DFT results

## unpassivated silicon (100) in the p(2×2) tilted-dimer structure, surface Si atom (bonded to 2 Si, and to Cl and Nb of the adsorbate; 0.2 Å above the adsorbate-free surface's top heavy atom) beside reacted NbCl5 (split into Cl2Nb (on Si) and 3 × Cl (on Si)), coverage 0.85 per nm²
r²SCAN on r²SCAN+rVV10 geometries results
remark: other products may be lower
Si Bader charge (ground state): 0.58 e
Bader charge of Si with the core hole (hole charge included): -0.41 e

## Mg lattice-matched in-plane to an Nb(100) substrate
r²SCAN+rVV10 results
remark: this method missed its lab check on wetting
formation energy per atom of monolayer 1 relative to the unstrained bulk metal (negative = wetting): -0.77 eV
formation energy per atom of monolayer 2 relative to the unstrained bulk metal: 0.01 eV
formation energy per atom of monolayer 3 relative to the unstrained bulk metal: 0.00 eV
Δγ = (EML/sub − E_sub − N E_bulk)/A: -1.13 J m-2
Eb(1 ML) = (E_slab + N E_atom − EML/slab)/N: 2.58 eV
energy per atom to bury the first monolayer beneath the top substrate layer: 2.18 eV

## W(NtBu)2(NMe2)2 adsorbed on dried amorphous SiO2, with strained, exposed Si and 1.4 free OH per nm², coverage 0.34 per nm², intact
rev-vdW-DF2//r²SCAN+rVV10 results
remark: the same calculation in r2SCAN+rVV10 missed its lab check; one small patch, and a learned potential made the glass; the surface is metastable, as it has a lower form
adsorption energy (negative if bound): -2.88 eV

## amorphous InGaZnO4 (cooled at 270 K/ps), Zn atom (bonded to 5 O; 2.52 Å from the defect) at interstitial H (charge +1; as a hydroxyl; nearest metals Ga at 2.3 Å, Zn at 2.5 Å, Zn at 2.7 Å, In at 2.8 Å and In at 3.5 Å)
LAK on r²SCAN geometries results
remark: such values missed their lab check; a learned potential made the glass; includes a lasting rearrangement of the glass
C_Q(⁶⁷Zn): 24.4 MHz

## clean α-Al2O3(0001) slab, surface Al atom (bonded to 3 O, and to F of the adsorbate; 0.7 Å above the adsorbate-free surface's top heavy atom; one of 2 alike) beside reacted MoF6 (split into F4Mo (on Al and O) and 2 × F (on Al)), coverage 0.73 per nm²
HSE06 ΔSCF on r²SCAN+rVV10 geometries results
remark: its lab check passed, but had no case like this; its calibration, in a metal, may not carry over; other products may be lower
aluminum 2p3/2 ionisation energy referred to the adsorbate-free surface's vacuum level after calibration against a single measured line: 78.85 eV

## gaseous ZrI2, name: zirconium diiodide
CCSD(T)//ωB97X-D3(BJ) results
remark: not checked against measurements
adiabatic ionisation energy: 7.01 eV

## Hf0.5Zr0.5O2:B (12.5 cat%) in the monoclinic P21/c phase with compensating V_O on 3.12% of sites, stress-free, one quasi-random Hf14Zr14B4O62 cell
DFT-LDA results
remark: not checked against measurements
total energy relative to the ferroelectric orthorhombic phase (Pca21): -54.7 meV per formula unit

## CH3OH adsorbed on Mo/N-terminated β-Mo2N(001)
rev-vdW-DF2 results
minimum adsorbate–surface O–Mo distance: 2.25 Å
intramolecular C–H bond length of the adsorbed species: 1.10 Å
intramolecular C–O bond length of the adsorbed species: 1.45 Å
intramolecular O–H bond length of the adsorbed species: 0.98 Å

## bare (0001)-oriented cobalt surface, surface Co atom (bonded to 9 Co, and to Si of the adsorbate; level with the adsorbate-free surface's top heavy atom; one of 2 alike) beside the adsorbed product of the step SiMe3* → SiMe2* + Me* (earlier: SiMe3(NMe2) dissociates at its bond to NMe2), coverage 1.19 per nm²
PBEsol ΔSCF on r²SCAN+rVV10 geometries results
remark: its lab check passed, but had no case like this; its calibration, in a metal, may not carry over; the product may have lower forms; about the mean of a spin-split line
Co 2p3/2 BE (vs. EF, one-point calibration to experiment): 778.25 eV

## 180° wall between polar domains on the (11-20) plane of wurtzite Al0.667Yb0.333N, the armchair inversion boundary, one random arrangement of 240 sites
r²SCAN on r²SCAN+rVV10 geometries results
remark: not checked against measurements
domain wall energy: 221 mJ/m²

## AlMe2Cl adsorbed on GaN(0001), with three F for every four top Ga atoms, coverage 0.95 per nm², reacted: split into AlC2H6 (on F and Ga) and Cl (on Ga), 1 Al-Cl bond opened
HSE06-D3//r²SCAN+rVV10 results
remark: not checked against measurements; the slab has an unscreened polarization field; counts from the monomer, though the vapour can be largely dimers; other products may be lower
reaction energy for chemisorption from the gas, with reaction at the surface (negative = exothermic): -4.21 eV

## Lu2Ni12As7 (P-6), r2SCAN structure
r²SCAN + SOC + Boltzmann transport with a constant mean free path results
remark: the same calculation in r2SCAN missed its lab check; so anisotropic that a polycrystal's value can lie far from the mean
normal Hall coefficient at 295 K (low field along a, negative for n-type conduction): 5.21 ×10⁻¹⁰ m³/C
low-field ordinary Hall coefficient RH at 295 K for B ∥ c: 16.3 ×10⁻¹⁰ m³/C
direction-averaged ordinary low-field Hall coefficient RH at 295 K (negative for electrons): 8.92 ×10⁻¹⁰ m³/C

## single Mo adatom on the Cu(111) surface whose outermost layer is one-quarter Al
DFT (PBEsol) results
remark: not checked against measurements; the added element's arrangement is assumed
hopping barrier along the easiest diffusion direction: 0.204 eV

## the aqueous cleavage of the Si-Si bond of SiH-Si under the dimer of a nine-atom cage cut from Si(100) and capped with H (a cluster model of silicon) by OH⁻, 3 further explicit waters, etchant at 1 mol/L, associative path
ωB97M-V/SMD//B3LYP-D4 results
remark: this method missed its lab check
ΔE_elec of the reactant complex vs. separated reactants: -24.1 kJ mol⁻¹
electronic energy of TS1 (Si–O bond formation) relative to the isolated reactants: -21.2 kJ mol⁻¹
electronic energy ΔE of the first intermediate (an adduct) with the separated reactants as zero: -40.0 kJ mol⁻¹
electronic energy at the second saddle point (breaking Si···Si bond) with the separated reactants taken as zero: -24.4 kJ mol⁻¹
electronic energy ΔE of intermediate 2 (after bond scission, with a new group bound to the centre) referenced to the free reactants: -37.9 kJ mol⁻¹
electronic energy of the third transition state (hydrogen transfer) with respect to the separated reactants: -19.2 kJ mol⁻¹

## Al7GaN8 (Cm), H(N) center, an ordered alloy, on the 4b site with 3 Al + 1 Ga neighbours at a mean 1.90 Å
r²SCAN with HSE06 band edges results
remark: a charge may not be stable; a further charge may be stable
lowest value of q among the stable charge states: -2 e

## gaseous SnMe3(OiPr), name: isopropoxotrimethyltin
PBE0-D3(BJ)//ωB97X-D3(BJ) results
remark: not checked against measurements; the ion is at best metastable
AEA: -0.27 eV
vertical electron detachment energy of the anion: 1.35 eV

## layered hexagonal AlN alloyed with Sc (4.17% of the cation sublattice), flat layers imposed, stress-free, one quasi-random Al46Sc2N48 cell
HSE06 on r²SCAN+rVV10 geometries results
remark: this method missed its lab check
calculated energy band gap (counting any defect levels): 4.6 eV

## [WO2(C3H3O4)2(H2O)] in water, distorted octahedral, singlet, ligand bound by 3 carboxyl O, protonated at carboxyl O ×2; ligand, in any protonation state: malonate
B3LYP-D4/C-PCM with no outer waters results
bond length r(O-H) at the H bearing the most positive charge: 0.972 Å
zero-point energy (ZPE): 435.8 kJ mol⁻¹
CN(W): 6

## ZnCl2 adsorbed at the hydroxylated (111) facet of bixbyite-structured In2O3 bearing 3.4 bridging OH groups per nm², coverage 0.56 per nm², intact
RPBE-D3//r²SCAN+rVV10 results
remark: not checked against measurements; a bond of the surface opens
adsorption energy (negative if bound): -1.83 eV

## gaseous ZnH(NMe2), name: (dimethylamido)hydridozinc
PBE0-D3(BJ)//ωB97X-D3(BJ) results
remark: not checked against measurements
vertical IE: 7.61 eV
adiabatic ionisation energy: 7.42 eV

## Ge–N bond scission in Ge(OH)3-NHGe(OH)3 (oxidized Ge nitride surface cluster) by aqueous H2O2 with retention of the O–O bond, 3 further explicit waters, etchant at 1 mol/L, associative path
ωB97M-V/C-PCM//B3LYP-D4 results
remark: this method missed its lab check; in ωB97M-V/SMD it lies below a neighboring minimum, so is no barrier from that side
ΔG at 25 °C from the separated reactants to the first transition state (Ge–O bond formation with hydrogen transfer): 46.0 kJ mol⁻¹

## SiO2 on Si(110) (model 2), O atom (bonded to 1 H at 0.96 Å and 1 Si at 1.60 Å with an angle of 127°; 3.5 Å into the amorphous SiO2 from the interface) in a stack
PBEsol ΔSCF on HSE06 geometries results
remark: atoms' shifts narrowly missed their lab check; one small model of the interface
O 1s chemical shift from the average binding energy in the bulk-like region of the amorphous SiO2: 0.11 eV
initial-state contribution to the O 1s core-level shift relative to the mean line inside the amorphous SiO2: -0.17 eV
total minus initial-state O 1s core-level shift (both relative to the mean line inside the amorphous SiO2): 0.28 eV

## Co + Ba system (two neutral atoms in free space), lowest electronic state found, classical scattering by the repulsive part of the potential, by centre-of-mass energy
scalar-relativistic PBE0 results
remark: not checked against measurements
transport cross section at 100 eV: 4.12 Å²
transport cross section at 300 eV: 2.70 Å²
transport cross section at 1000 eV: 1.54 Å²
transport cross section at 3000 eV: 0.816 Å²

## Heusler Cu2InSc (Fm-3m), (110) top surface, current in that plane and perpendicular to [1-10], single crystal with fully diffuse surfaces
r²SCAN + a Boltzmann size-effect model results
remark: not checked against measurements; its bulk resistivity comes from a calculation that missed its lab check
295 K resistivity of a 5 nm-thick film: 21.6 uOhm cm
295 K resistivity of a 10 nm-thick film: 18.2 uOhm cm
295 K resistivity of a 20 nm-thick film: 16.2 uOhm cm